Calculated properties

ScHf2Ir2PtSnBiTe (space group Imm2) was studied in Meep, on r2SCAN with the gap of HSE06 (remark: a lower bound), where its wire-grid polarizer extinction ratio at 365 nm equals 67.6 dB.

Within r2SCAN, Cu₂₁OTe₁₆ (space group Pm) is found to have a magnetic moment of 0.0 μ_B/atom.

CsZnAuTe₂ (space group Cmme) was studied in a fit to the RPA's screening (on r2SCAN's bands), where its inverse screening length equals 1.14 Å⁻¹.

Within r2SCAN, Ba2SrAu2Al2O5 (space group P1) is found to have an average volume per atom of 19 Å³/atom.